Relaxed structures from a DFT study of interstitial H near the interface of amorphous HfO2 on amorphous In2O3

They can include metastable forms and reference structures, such as a clean host or a free molecule. Learned potentials proposed many of the starting structures, and made any amorphous part.

A periodic cell (HHf40In52O158, charge -1), relaxed in r2SCAN:
251
Lattice="11 0 0 0 11 0 0 0 26.2338" pbc="T T T"
O 9.52 7.14 0.238
Hf 7.71 8.128 0.202
O 5.835 9.471 0.217
Hf 5.554 5.504 0.297
O 10.974 4.57 0.373
O 3.865 6.467 0.494
O 1.036 0.844 0.553
In 1.792 5.686 0.565
In 9.824 0.23 0.663
O 7.719 0.848 0.732
O 2.694 3.679 0.973
O 2.775 9.692 1.087
In 5.712 0.35 1.374
In 0.727 2.914 1.399
In 4.304 8.307 1.397
O 3.764 1.285 1.58
O 6.448 7.189 1.578
O 8.658 9.334 1.631
O 9.853 2.012 1.909
In 10.727 8.328 1.87
In 7.892 2.942 2.045
O 1.515 7.248 2.037
O 5.585 4.606 2.063
In 2.095 0.164 2.438
O 6.101 2.016 2.622
In 4.197 3.082 2.673
O 0.973 4.751 2.865
O 8.232 4.846 2.904
O 0.178 10.184 3.006
O 5.569 10.169 3.181
O 1.31 1.962 3.276
In 7.467 9.273 3.303
In 6.434 5.988 3.425
O 4.274 7.483 3.369
In 10.113 5.361 3.57
In 2.367 6.46 3.743
O 10.054 7.483 3.719
In 10.225 1.52 3.955
O 8.208 2.166 4.132
O 3.51 4.533 4.125
O 7.121 7.645 4.436
O 2.644 10.6 4.481
In 6.321 1.013 4.59
O 4.342 2.027 4.64
In 1.605 3.611 4.606
In 4.213 9.073 4.801
O 10.445 3.501 4.861
O 7.898 10.539 4.888
In 0.745 9.607 4.991
O 2.224 8.085 5.21
O 6.394 5.04 5.397
O 1.336 5.617 5.514
In 8.235 3.663 5.622
O 9.197 5.568 5.642
In 8.903 7.593 5.569
O 10.67 0.502 5.691
In 4.776 3.731 5.819
In 3.19 0.885 6.131
O 5.07 10.687 6.125
O 6.665 2.414 6.294
O 1.834 2.595 6.415
O 10.324 8.915 6.469
O 4.579 7.916 6.617
In 8.941 10.577 6.672
In 10.808 4.938 6.83
In 2.633 6.771 6.915
O 7.546 7.933 7.139
O 4.131 5.209 7.213
In 5.983 6.352 7.154
In 0.295 1.662 7.508
O 4.19 2.338 7.49
O 9.683 3.222 7.54
O 1.845 10.945 7.613
In 5.657 9.383 7.824
In 6.006 1.435 7.992
O 1.494 5.039 8.122
O 7.379 10.784 8.146
O 10.093 0.178 8.397
O 1.569 7.738 8.417
In 2.949 3.662 8.525
O 9.823 6.075 8.461
In 0.4 9.428 8.515
O 7.197 5.183 8.617
O 4.649 10.932 9.037
In 8.175 7.313 9.067
O 5.942 7.748 9.115
O 1.467 2.212 9.351
In 9.008 4.081 9.387
In 2.628 0.402 9.607
In 0.634 6.232 9.571
O 9.613 8.864 9.65
O 6.448 2.285 9.83
In 8.646 10.921 9.997
O 4.032 4.317 10.128
In 6.056 4.375 10.203
O 1.357 9.976 10.425
O 10.681 4.596 10.53
O 9.386 1.934 10.644
In 5.415 0.78 10.927
O 6.599 10.069 11.048
In 0.415 2.745 11.153
O 7.923 7.416 11.185
In 5.638 8.009 11.168
O 7.918 4.348 11.3
O 3.566 7.399 11.255
O 3.472 1.176 11.416
O 0.599 7.101 11.44
O 5.773 5.888 11.71
In 9.776 8.278 11.746
In 2.039 8.634 11.862
O 1.935 4.258 11.966
In 3.723 5.394 11.976
O 9.031 10.307 12.035
In 8.414 2.67 12.427
O 6.669 1.274 12.58
In 7.67 5.973 12.72
In 0.243 5.425 12.797
O 0.899 1.489 12.853
O 10.267 3.627 13.029
In 2.923 2.429 13.081
O 4.601 3.631 13.137
O 5.862 8.526 13.234
In 7.208 10.134 13.219
H 6.22 1.803 13.261
O 9.557 6.794 13.342
O 0.23 9.024 13.257
In 10.432 10.931 13.426
O 3.168 9.096 13.549
O 9.211 1.514 14.044
O 7.179 3.35 14.165
O 4.022 6.044 14.186
O 1.624 3.785 14.47
O 3.658 1.058 14.591
O 6.822 5.922 14.61
O 0.826 6.372 14.636
Hf 0.102 2.586 14.695
Hf 4.512 8.074 14.748
O 8.785 9.269 14.65
Hf 5.433 4.299 14.83
In 2.257 10.461 14.798
O 6.869 0.286 15.099
Hf 10.491 7.943 15.078
O 0.482 0.486 15.232
Hf 2.439 5.465 15.527
Hf 7.942 2.167 15.665
O 9.632 3.575 15.704
O 1.223 8.793 15.681
O 6.188 8.374 15.849
O 3.654 3.858 15.983
O 3.86 9.744 16.074
Hf 4.908 0.61 16.185
O 5.914 2.564 16.288
O 9.276 6.498 16.264
O 3.349 7.159 16.344
Hf 7.181 6.796 16.456
Hf 8.087 10.018 16.468
O 9.116 0.778 16.608
O 0.84 2.402 16.711
O 5.721 5.356 16.739
O 10.065 9.353 16.897
Hf 9.394 4.707 17.321
Hf 0.069 0.69 17.444
O 1.73 5.031 17.365
Hf 2.271 8.504 17.375
O 8.031 3.196 17.536
O 6.261 10.694 17.456
O 3.641 1.145 17.618
Hf 2.568 3.09 17.651
O 7.86 8.339 17.753
O 1.536 10.377 17.886
Hf 6.237 3.965 18.025
O 0.674 7.457 18.118
O 7.673 5.596 18.257
O 4.406 3.386 18.573
O 10.613 4.433 18.808
Hf 9.931 8.589 18.799
O 8.487 10.347 18.821
O 10.066 1.542 19.049
O 1.499 1.617 19.009
Hf 6.574 9.657 19.11
O 3.19 9.007 19.192
Hf 2.929 0.12 19.382
Hf 1.219 5.798 19.364
O 5.85 7.817 19.366
O 2.133 3.861 19.625
O 3.163 6.23 19.566
O 9.073 7.161 19.896
O 4.976 10.709 19.895
Hf 0.244 2.894 20.139
O 6.135 4.448 20.088
Hf 7.156 6.38 20.215
O 10.525 9.873 20.222
Hf 8.936 0.574 20.43
Hf 4.095 3.634 20.533
Hf 4.035 7.635 20.505
O 7.208 1.772 20.587
O 0.525 7.384 20.635
O 3.669 1.671 20.797
O 7.187 10.215 21.047
O 0.302 4.88 21.184
O 1.944 10.709 21.215
O 9.584 2.458 21.347
O 8.44 5.102 21.282
Hf 5.63 0.746 21.539
O 5.489 6.623 21.505
Hf 0.86 9.06 21.717
Hf 7.46 3.457 21.83
Hf 9.914 6.497 21.828
O 1.095 2.435 21.993
O 3.2 4.699 21.973
O 7.805 7.569 21.972
O 2.797 8.023 22.039
O 5.381 2.821 22.147
O 9.336 0.087 22.367
O 10.02 8.495 22.615
O 4.26 10.891 22.717
Hf 2.482 1.035 22.817
Hf 8.046 9.53 22.87
Hf 1.324 4.416 23.02
O 6.471 4.754 23.186
O 0.65 6.431 23.201
Hf 10.234 1.754 23.294
Hf 6.511 6.776 23.372
O 6.787 0.288 23.499
O 8.214 2.733 23.505
Hf 4.449 4.378 23.61
O 6.156 8.803 23.613
O 0.822 0.567 23.824
O 2.994 2.803 23.801
O 1.165 9.011 23.8
O 9.202 6.258 23.865
O 10.75 3.631 23.991
O 4.585 6.41 23.978
Hf 2.635 7.288 24.01
O 2.509 5.208 24.493
Hf 5.037 10.28 24.532
Hf 10.474 7.853 24.668
O 8.574 8.98 24.772
O 3.147 0.417 24.852
O 3.524 8.899 24.899
O 9.371 1.089 25.025
Hf 7.441 1.744 25.111
In 9.383 4.74 25.311
O 6.923 6.519 25.396
O 4.974 3.873 25.5
Hf 1.772 10.087 25.536
O 5.484 1.122 25.56
O 1.273 7.349 25.586
In 3.533 2.237 25.868
O 7.836 3.569 26.156
O 10.868 9.489 26.205

A periodic cell (HHf40In52O158, charge -1), relaxed in r2SCAN:
251
Lattice="11 0 0 0 11 0 0 0 26.2338" pbc="T T T"
O 10.898 9.515 0.026
Hf 7.713 8.189 0.213
O 5.891 9.511 0.205
Hf 5.517 5.56 0.33
O 9.531 7.174 0.267
O 0.01 4.611 0.406
In 9.853 0.263 0.647
O 1.077 0.859 0.577
O 3.869 6.563 0.609
In 1.8 5.763 0.674
O 7.746 0.891 0.755
O 2.73 3.726 1.001
O 2.841 9.702 1.132
In 5.741 0.375 1.385
In 0.771 2.944 1.415
O 3.791 1.314 1.597
In 4.413 8.384 1.584
O 6.475 7.272 1.68
O 8.668 9.354 1.676
O 9.899 2.028 1.894
In 10.704 8.362 1.933
In 7.922 2.921 2.062
O 5.594 4.636 2.087
O 1.504 7.321 2.153
In 2.137 0.176 2.464
O 6.114 2.015 2.668
In 4.2 3.107 2.702
O 1.021 4.804 2.883
O 8.258 4.816 2.95
O 5.532 10.021 3.056
O 0.202 10.215 3.062
O 1.369 1.985 3.279
In 7.447 9.171 3.321
In 6.484 5.965 3.472
O 4.281 7.474 3.522
In 10.145 5.358 3.619
In 2.366 6.481 3.848
O 10.013 7.477 3.764
In 10.275 1.485 3.917
O 8.243 2.093 4.126
O 3.508 4.549 4.168
O 7.154 7.597 4.545
O 2.67 10.574 4.495
In 6.329 1.007 4.627
O 4.333 2.054 4.636
In 1.595 3.632 4.652
O 10.45 3.47 4.751
O 7.886 10.495 4.846
In 4.253 9.062 4.955
In 0.799 9.621 5.042
O 6.428 5.022 5.417
O 2.252 8.083 5.357
In 8.287 3.605 5.601
O 1.295 5.611 5.577
O 10.679 0.483 5.666
O 9.232 5.503 5.689
In 8.952 7.528 5.68
In 4.796 3.738 5.832
In 3.225 0.881 6.132
O 5.102 10.743 6.051
O 6.667 2.409 6.276
O 1.827 2.544 6.409
O 10.359 8.917 6.454
In 8.955 10.563 6.617
O 4.652 7.998 6.775
In 10.796 4.945 7.004
In 2.664 6.769 7.052
O 4.187 5.23 7.209
In 6.03 6.352 7.168
O 7.609 7.929 7.25
O 9.68 3.101 7.387
In 0.32 1.565 7.496
O 4.2 2.358 7.47
O 1.855 10.884 7.576
In 5.982 1.405 7.994
O 7.393 10.81 7.998
O 1.607 5.035 8.135
In 5.823 9.281 8.15
O 10.159 6.498 8.273
O 10.092 0.086 8.368
O 7.39 5.126 8.534
In 0.352 9.264 8.549
In 2.96 3.589 8.579
O 1.739 7.731 8.643
O 4.645 10.969 8.939
In 8.316 7.088 9.096
O 5.935 7.378 9.139
O 1.447 2.169 9.319
In 8.732 3.415 9.298
O 6.819 2.467 9.533
In 2.598 0.359 9.585
In 0.731 6.055 9.711
O 9.582 8.822 9.692
O 10.449 4.353 9.944
In 8.578 10.745 9.966
O 4.129 4.234 10.11
In 6.128 4.467 10.129
O 6.676 9.714 10.358
O 1.264 10.009 10.443
O 9.364 1.687 10.674
In 5.225 0.098 11.092
In 0.31 2.857 11.08
O 3.538 1.336 11.229
O 8.008 7.169 11.202
In 5.733 7.82 11.195
H 4.002 9.693 11.205
O 7.903 4.153 11.298
O 3.631 7.24 11.29
O 1.707 4.624 11.489
O 0.575 7.142 11.457
In 2.178 8.615 11.698
O 5.826 5.757 11.821
In 9.758 8.218 11.77
In 3.71 5.277 11.934
O 8.938 10.173 12.089
In 8.091 2.373 12.322
O 6.652 0.835 12.368
O 0.933 1.571 12.713
In 7.811 5.685 12.755
O 10.246 3.686 12.873
In 0.323 5.458 12.907
In 3.002 2.227 13.036
In 10.502 0.014 13.193
O 4.437 3.662 13.159
O 5.83 8.674 13.172
O 0.16 9.054 13.293
O 9.592 6.754 13.397
In 7.283 10.127 13.46
O 3.036 8.98 13.582
O 9.216 1.539 13.942
O 7.153 3.404 14.042
O 1.625 3.886 14.225
O 4.078 6.051 14.225
O 3.642 0.958 14.563
Hf 0.094 2.647 14.58
O 6.914 5.931 14.62
O 0.868 6.417 14.686
Hf 4.483 8.075 14.714
Hf 5.423 4.338 14.793
In 2.184 10.398 14.808
O 8.732 9.199 14.875
Hf 10.479 7.94 15.02
O 0.467 0.546 15.088
O 6.92 0.379 15.191
Hf 2.47 5.487 15.534
Hf 7.935 2.266 15.576
O 9.661 3.673 15.611
O 1.121 8.822 15.767
O 3.61 3.845 15.948
O 6.104 8.372 15.856
O 3.825 9.765 16.076
Hf 4.905 0.626 16.181
O 5.911 2.646 16.229
O 9.33 6.569 16.292
O 3.308 7.203 16.323
Hf 7.203 6.878 16.429
O 9.145 0.968 16.585
O 0.889 2.451 16.589
Hf 8.151 10.186 16.607
O 5.707 5.419 16.695
O 10.149 9.727 17.141
Hf 9.416 4.761 17.279
Hf 0.083 0.736 17.413
O 8.025 3.289 17.448
O 1.74 5.077 17.372
Hf 2.283 8.558 17.393
O 6.213 10.695 17.47
O 3.692 1.209 17.626
Hf 2.56 3.123 17.644
O 7.932 8.42 17.755
O 1.628 10.465 17.849
Hf 6.232 4.045 17.985
O 7.672 5.663 18.234
O 0.671 7.525 18.168
O 4.398 3.485 18.556
O 10.612 4.468 18.797
Hf 9.971 8.644 18.853
O 8.389 10.481 18.863
O 1.508 1.682 18.966
O 10.097 1.559 19.06
Hf 6.54 9.702 19.148
O 3.196 9.046 19.222
Hf 2.938 0.173 19.382
Hf 1.211 5.844 19.383
O 5.855 7.844 19.38
O 2.127 3.909 19.639
O 3.156 6.271 19.596
O 9.074 7.199 19.925
O 4.967 10.767 19.92
Hf 0.25 2.941 20.137
O 6.149 4.498 20.077
Hf 7.166 6.418 20.217
O 10.496 9.925 20.279
Hf 8.931 0.638 20.451
Hf 4.096 3.696 20.525
Hf 4.038 7.669 20.537
O 7.205 1.824 20.616
O 0.521 7.449 20.672
O 3.672 1.734 20.797
O 7.158 10.253 21.094
O 0.3 4.94 21.192
O 1.946 10.76 21.216
O 9.59 2.516 21.35
O 8.437 5.153 21.315
O 5.503 6.666 21.538
Hf 5.628 0.801 21.562
Hf 7.456 3.509 21.849
Hf 0.868 9.116 21.764
Hf 9.906 6.555 21.856
O 1.099 2.491 22.002
O 3.207 4.744 21.989
O 7.819 7.617 22
O 2.8 8.06 22.071
O 5.379 2.882 22.159
O 9.323 0.146 22.391
O 10.028 8.548 22.659
O 4.263 10.942 22.74
Hf 2.483 1.082 22.833
Hf 8.052 9.577 22.893
Hf 1.326 4.469 23.036
O 6.481 4.792 23.226
O 0.637 6.471 23.245
Hf 10.243 1.805 23.295
Hf 6.538 6.808 23.404
O 6.79 0.333 23.532
O 8.218 2.77 23.514
Hf 4.452 4.421 23.627
O 6.178 8.837 23.647
O 0.822 0.605 23.81
O 3.006 2.839 23.826
O 1.177 9.044 23.846
O 9.18 6.309 23.903
O 10.754 3.68 24.011
O 4.606 6.449 24.033
Hf 2.649 7.322 24.046
O 2.524 5.249 24.503
Hf 5.053 10.316 24.554
Hf 10.487 7.893 24.708
O 8.601 9.041 24.811
O 3.149 0.45 24.883
O 3.546 8.938 24.907
O 9.387 1.134 25.032
Hf 7.459 1.785 25.123
In 9.409 4.791 25.353
O 4.976 3.93 25.529
O 6.907 6.573 25.46
O 5.498 1.169 25.588
O 1.299 7.389 25.638
Hf 1.821 10.09 25.595
In 3.553 2.272 25.888
O 7.877 3.591 26.183

A periodic cell (HHf40In52O158, charge -1), relaxed in r2SCAN:
251
Lattice="11 0 0 0 11 0 0 0 26.2338" pbc="T T T"
O 10.893 9.51 0.009
Hf 7.726 8.162 0.2
O 5.853 9.497 0.248
Hf 5.546 5.523 0.304
O 9.536 7.177 0.268
O 10.985 4.596 0.4
O 3.869 6.495 0.542
In 9.849 0.25 0.629
O 1.075 0.857 0.562
In 1.798 5.721 0.579
O 7.741 0.883 0.745
O 2.717 3.699 0.993
O 2.8 9.693 1.117
In 5.732 0.372 1.378
In 0.76 2.934 1.412
In 4.342 8.327 1.433
O 3.782 1.294 1.589
O 6.478 7.239 1.644
O 8.667 9.355 1.666
O 9.904 2.005 1.886
In 10.713 8.342 1.895
In 7.927 2.89 2.029
O 5.568 4.643 2.085
O 1.493 7.262 2.089
In 2.12 0.171 2.443
O 6.096 2.047 2.629
In 4.184 3.099 2.685
O 1.001 4.765 2.889
O 8.25 4.758 2.996
O 0.191 10.206 3.058
O 5.609 10.182 3.204
O 1.364 1.97 3.287
In 7.47 9.192 3.32
In 6.491 5.955 3.441
O 4.243 7.519 3.406
In 10.143 5.351 3.612
O 10.024 7.473 3.743
In 2.349 6.459 3.791
In 10.276 1.444 3.91
O 8.237 2.022 4.084
O 3.489 4.532 4.167
O 7.152 7.59 4.493
O 2.665 10.576 4.495
In 6.325 0.967 4.558
O 4.334 2.017 4.637
In 1.562 3.622 4.659
O 10.417 3.433 4.758
In 4.215 9.062 4.857
O 7.883 10.452 4.92
In 0.776 9.605 5.031
O 2.221 8.063 5.283
O 6.408 5.021 5.407
In 8.289 3.587 5.526
O 1.255 5.603 5.558
In 8.947 7.53 5.645
O 10.695 0.482 5.686
O 9.218 5.5 5.665
In 4.785 3.731 5.807
In 3.185 0.884 6.131
O 5.08 10.699 6.149
O 6.673 2.393 6.214
O 1.813 2.564 6.431
O 10.352 8.907 6.462
O 4.603 7.928 6.639
In 8.972 10.559 6.657
In 10.739 4.95 7.02
In 2.604 6.742 6.993
O 4.161 5.212 7.22
In 6.006 6.348 7.157
O 7.579 7.896 7.178
O 9.608 3.115 7.425
In 0.31 1.6 7.532
O 4.196 2.354 7.453
O 1.868 10.909 7.601
In 5.985 1.381 7.878
In 5.708 9.346 7.879
O 1.552 5.026 8.124
O 7.383 10.778 8.059
O 10.072 6.467 8.306
O 10.099 0.119 8.387
In 2.953 3.619 8.545
O 7.268 5.147 8.603
O 1.669 7.702 8.565
In 0.359 9.287 8.573
O 4.681 10.969 9
In 8.259 7.175 9.084
O 5.936 7.648 9.086
O 1.487 2.174 9.356
In 8.67 3.488 9.364
In 2.645 0.363 9.612
O 6.608 2.392 9.601
In 0.695 6.057 9.721
O 9.549 8.873 9.676
O 10.428 4.353 9.981
In 8.606 10.816 9.996
O 4.018 4.218 10.172
In 6.011 4.488 10.194
O 1.325 9.998 10.422
O 9.308 1.81 10.642
O 6.658 10.008 10.795
In 5.57 0.821 10.87
In 0.341 2.876 11.105
O 3.543 7.458 11.14
In 5.643 8.033 11.138
O 7.913 7.32 11.171
O 3.597 1.159 11.345
O 7.793 4.256 11.345
O 0.444 7.17 11.44
O 1.635 4.763 11.5
O 5.707 5.946 11.686
In 9.68 8.276 11.806
In 1.99 8.609 11.83
In 3.626 5.473 11.964
O 9.027 10.283 12.045
O 6.758 1.179 12.475
In 8.287 2.596 12.492
O 0.942 1.573 12.74
In 7.607 5.904 12.739
O 10.236 3.672 12.888
In 0.21 5.508 12.943
In 3.067 2.249 13.088
O 4.424 3.792 13.078
O 5.818 8.686 13.164
In 7.193 10.254 13.223
O 0.223 9.052 13.301
In 10.465 10.983 13.343
O 9.486 6.793 13.388
O 3.121 9.08 13.494
O 9.294 1.561 14.052
O 3.776 6.226 14.061
O 1.643 3.902 14.195
O 7.285 3.403 14.282
O 6.644 5.941 14.549
O 3.381 0.94 14.638
H 5.194 2.129 14.595
Hf 0.164 2.631 14.607
O 8.742 9.293 14.625
Hf 4.495 8.114 14.702
O 0.724 6.353 14.789
In 2.147 10.326 14.816
Hf 5.416 4.037 14.86
O 6.928 0.344 15.138
Hf 10.407 7.988 15.117
O 0.447 0.517 15.181
Hf 2.447 5.497 15.496
Hf 8.028 2.176 15.732
O 9.748 3.62 15.686
O 1.196 8.722 15.738
O 6.216 8.39 15.787
O 3.606 3.813 15.939
O 3.841 9.715 16.046
Hf 4.927 0.761 16.055
O 9.19 6.519 16.222
Hf 7.115 6.766 16.402
O 3.406 7.135 16.37
Hf 8.04 10.006 16.448
O 9.16 0.748 16.637
O 0.939 2.452 16.604
O 6.07 2.517 16.577
O 5.76 5.233 16.707
O 10.008 9.257 16.85
Hf 9.459 4.766 17.297
Hf 0.133 0.778 17.389
O 1.778 5.067 17.384
Hf 2.335 8.509 17.373
O 6.208 10.679 17.414
O 3.677 1.197 17.596
O 8.189 3.252 17.574
Hf 2.607 3.127 17.669
O 7.798 8.335 17.764
O 1.534 10.404 17.853
Hf 6.331 3.953 18.08
O 0.695 7.493 18.172
O 7.683 5.628 18.268
O 4.428 3.495 18.583
O 10.653 4.467 18.817
Hf 9.91 8.61 18.78
O 8.484 10.353 18.811
O 10.112 1.544 19.047
O 1.522 1.675 18.958
Hf 6.559 9.687 19.068
O 3.196 9.036 19.209
Hf 2.957 0.163 19.329
Hf 1.245 5.835 19.381
O 5.845 7.848 19.41
O 3.195 6.244 19.616
O 2.147 3.889 19.666
O 9.123 7.163 19.904
O 4.974 10.75 19.888
Hf 0.257 2.928 20.136
O 6.175 4.476 20.146
Hf 7.181 6.418 20.205
O 10.519 9.873 20.228
Hf 8.951 0.588 20.407
Hf 4.103 3.691 20.537
Hf 4.055 7.668 20.535
O 7.22 1.809 20.572
O 0.577 7.394 20.705
O 3.686 1.716 20.783
O 7.186 10.251 21.047
O 0.307 4.903 21.217
O 1.959 10.75 21.197
O 9.593 2.487 21.338
O 8.449 5.144 21.318
Hf 5.636 0.782 21.51
O 5.511 6.644 21.542
Hf 0.871 9.103 21.719
Hf 7.469 3.491 21.826
Hf 9.939 6.524 21.842
O 1.103 2.46 22.002
O 3.213 4.735 22.014
O 7.827 7.612 21.975
O 2.827 8.06 22.08
O 5.392 2.849 22.165
O 9.35 0.112 22.352
O 10.041 8.523 22.64
O 4.287 10.924 22.721
Hf 2.493 1.054 22.805
Hf 8.06 9.557 22.863
Hf 1.339 4.437 23.041
O 6.495 4.763 23.234
Hf 10.251 1.774 23.272
O 0.645 6.438 23.264
Hf 6.548 6.785 23.378
O 6.814 0.306 23.523
O 8.234 2.758 23.508
Hf 4.471 4.391 23.626
O 6.186 8.815 23.647
O 0.836 0.581 23.811
O 3.005 2.819 23.819
O 1.183 9.028 23.818
O 9.188 6.288 23.893
O 10.77 3.636 24.016
O 4.617 6.417 24.029
Hf 2.661 7.305 24.027
O 2.519 5.229 24.531
Hf 5.058 10.304 24.526
Hf 10.493 7.873 24.681
O 8.602 9.018 24.789
O 3.16 0.423 24.859
O 3.555 8.913 24.921
O 9.382 1.098 25.01
Hf 7.458 1.754 25.091
In 9.403 4.74 25.305
O 6.923 6.555 25.44
O 4.979 3.887 25.531
Hf 1.804 10.082 25.549
O 5.499 1.14 25.571
O 1.305 7.401 25.62
In 3.539 2.244 25.872
O 7.864 3.58 26.17

A periodic cell (HHf40In52O158, net moment 1 μB), relaxed in r2SCAN:
251
Lattice="11 0 0 0 11 0 0 0 26.2338" pbc="T T T"
Hf 7.719 8.142 0.199
Hf 5.647 5.448 0.306
O 9.527 7.159 0.253
O 5.827 9.471 0.262
O 10.972 4.586 0.4
In 1.827 5.673 0.493
O 3.936 6.409 0.482
O 1.042 0.839 0.571
In 9.819 0.241 0.65
O 7.707 0.903 0.749
O 2.697 3.677 0.982
O 2.769 9.672 1.106
In 4.284 8.269 1.335
In 5.703 0.345 1.4
In 0.734 2.916 1.412
O 3.755 1.276 1.591
O 6.53 7.146 1.587
O 8.671 9.378 1.622
O 9.88 2.005 1.913
In 10.753 8.317 1.853
In 7.894 2.879 2.031
O 1.535 7.201 2.018
O 5.59 4.594 2.093
In 2.103 0.15 2.449
O 6.081 2.016 2.646
In 4.189 3.07 2.679
O 0.962 4.71 2.892
O 0.209 10.146 3.039
O 8.181 4.703 3.155
O 5.62 10.181 3.237
O 1.321 1.939 3.299
O 4.316 7.448 3.34
In 7.518 9.255 3.302
In 6.309 6.047 3.443
In 10.127 5.363 3.576
In 2.375 6.413 3.723
O 10.007 7.466 3.678
In 10.255 1.469 3.963
O 8.225 2.005 4.076
O 3.494 4.517 4.135
O 7.112 7.653 4.452
O 2.692 10.55 4.483
In 6.328 0.956 4.588
O 4.329 2.008 4.639
In 1.587 3.581 4.632
In 4.265 9.036 4.803
O 10.406 3.461 4.877
O 7.917 10.458 4.939
In 0.795 9.573 5.011
O 2.264 8.029 5.187
In 8.131 3.742 5.288
O 6.319 5.089 5.384
O 1.29 5.588 5.507
In 8.898 7.573 5.571
O 10.724 0.46 5.704
O 9.195 5.553 5.663
In 4.765 3.711 5.817
In 3.216 0.858 6.113
O 6.679 2.465 6.203
O 5.112 10.689 6.159
O 1.852 2.544 6.425
O 10.361 8.859 6.455
O 4.603 7.914 6.622
In 9.003 10.55 6.675
In 10.774 4.827 6.832
In 2.626 6.709 6.892
O 4.131 5.184 7.221
In 5.975 6.335 7.186
O 7.573 7.915 7.165
O 4.22 2.309 7.477
In 0.355 1.585 7.558
O 1.891 10.857 7.573
O 9.835 3.106 7.657
In 5.741 9.355 7.842
In 6.065 1.437 7.905
O 1.512 4.96 8.089
O 7.423 10.796 8.097
O 10.151 0.08 8.417
O 1.59 7.659 8.412
In 2.974 3.612 8.536
O 9.842 5.978 8.478
In 0.423 9.336 8.522
O 7.22 5.153 8.59
In 8.201 7.21 9.067
O 5.94 7.678 9.106
O 4.723 10.946 9.06
O 1.602 2.083 9.415
In 9.056 3.961 9.408
In 2.713 0.266 9.54
In 0.659 6.132 9.553
O 9.644 8.772 9.641
O 6.488 2.299 9.736
In 8.681 10.819 10.015
O 4.067 4.249 10.135
In 6.089 4.367 10.177
O 1.447 9.895 10.401
O 10.764 4.475 10.516
O 9.421 1.832 10.622
In 5.638 0.746 10.894
O 6.735 9.954 10.852
In 0.426 2.607 11.182
O 7.968 7.282 11.182
In 5.737 7.961 11.183
O 7.953 4.253 11.25
O 3.63 7.379 11.301
O 0.626 7.006 11.414
O 3.596 0.911 11.589
O 5.825 5.839 11.719
In 9.789 8.194 11.725
In 2.039 8.542 11.889
O 2.002 4.163 11.961
In 3.762 5.371 11.968
O 9.08 10.211 12.061
H 3.488 0.172 12.217
In 8.344 2.539 12.397
O 6.782 1.153 12.525
In 7.734 5.806 12.736
In 0.293 5.299 12.756
O 0.974 1.42 12.892
O 10.26 3.532 12.977
O 4.6 3.673 13.137
O 5.864 8.662 13.204
O 0.246 8.947 13.198
In 7.241 10.228 13.238
In 2.895 2.543 13.26
O 9.598 6.7 13.32
O 3.172 9.236 13.498
In 10.407 10.835 13.524
O 9.22 1.488 14.052
O 7.269 3.531 14.116
O 4.052 6.096 14.177
O 1.557 3.828 14.479
O 0.918 6.375 14.508
O 3.619 1.085 14.615
O 6.84 6.038 14.59
Hf 0.061 2.558 14.715
Hf 4.526 8.143 14.723
Hf 5.474 4.366 14.798
O 8.914 9.308 14.761
In 2.224 10.488 14.856
Hf 10.519 7.811 14.961
O 6.913 0.333 15.157
O 0.452 0.486 15.262
Hf 2.476 5.503 15.521
Hf 7.915 2.239 15.598
O 9.644 3.634 15.675
O 1.129 8.787 15.679
O 3.644 3.884 15.934
O 6.152 8.414 15.857
O 3.868 9.787 16.041
Hf 4.935 0.656 16.172
O 5.907 2.642 16.212
O 9.322 6.534 16.233
O 3.33 7.23 16.306
Hf 7.2 6.878 16.438
Hf 8.166 10.153 16.547
O 9.112 0.946 16.634
O 0.849 2.42 16.699
O 5.724 5.428 16.702
O 10.164 9.723 17.163
Hf 9.392 4.739 17.303
O 1.741 5.082 17.354
Hf 2.245 8.542 17.362
Hf 0.055 0.689 17.494
O 8.003 3.266 17.489
O 6.25 10.723 17.468
O 3.696 1.215 17.627
Hf 2.556 3.113 17.631
O 7.964 8.409 17.712
O 1.663 10.46 17.795
Hf 6.227 4.045 17.998
O 0.656 7.5 18.117
O 7.677 5.663 18.237
O 4.393 3.482 18.545
O 10.607 4.467 18.797
Hf 9.97 8.643 18.86
O 8.413 10.433 18.891
O 1.491 1.633 19.018
O 10.054 1.582 19.09
Hf 6.55 9.701 19.128
O 3.175 9.029 19.178
O 5.861 7.839 19.324
Hf 2.942 0.158 19.358
Hf 1.211 5.829 19.352
O 2.117 3.886 19.611
O 3.156 6.245 19.576
O 9.045 7.217 19.927
O 4.961 10.736 19.91
Hf 0.235 2.93 20.141
O 6.141 4.489 20.074
Hf 7.155 6.418 20.209
O 10.535 9.948 20.254
Hf 8.908 0.636 20.465
Hf 4.089 3.688 20.51
Hf 4.031 7.671 20.479
O 7.192 1.824 20.618
O 0.497 7.447 20.609
O 3.686 1.721 20.778
O 7.141 10.256 21.098
O 0.297 4.926 21.178
O 1.965 10.745 21.214
O 8.436 5.146 21.293
O 9.571 2.519 21.38
Hf 5.61 0.797 21.541
O 5.487 6.674 21.483
Hf 0.871 9.105 21.722
Hf 7.455 3.51 21.849
Hf 9.907 6.543 21.828
O 1.089 2.473 21.995
O 3.188 4.726 21.974
O 7.799 7.609 22.005
O 2.798 8.069 22.017
O 5.369 2.879 22.158
O 9.314 0.136 22.398
O 10.023 8.538 22.625
O 4.262 10.94 22.74
Hf 2.465 1.067 22.818
Hf 8.043 9.566 22.887
Hf 1.321 4.452 23.008
O 6.461 4.806 23.195
O 0.684 6.484 23.174
Hf 10.227 1.799 23.307
Hf 6.463 6.828 23.36
O 8.205 2.811 23.547
O 6.789 0.343 23.553
Hf 4.443 4.397 23.602
O 6.157 8.852 23.647
O 0.808 0.605 23.825
O 2.991 2.825 23.807
O 1.176 9.052 23.802
O 9.256 6.285 23.884
O 4.544 6.445 23.922
O 10.762 3.669 24.005
Hf 2.628 7.319 23.982
O 2.494 5.231 24.507
Hf 5.028 10.317 24.544
Hf 10.48 7.883 24.666
O 8.591 9.017 24.789
O 3.131 0.433 24.863
O 3.531 8.91 24.921
O 9.355 1.152 25.048
Hf 7.416 1.776 25.108
In 9.389 4.756 25.317
O 6.913 6.562 25.374
O 4.984 3.869 25.487
O 5.468 1.133 25.599
O 1.284 7.383 25.586
Hf 1.776 10.094 25.55
In 3.53 2.246 25.869
O 7.788 3.661 26.205
O 10.874 9.503 26.218
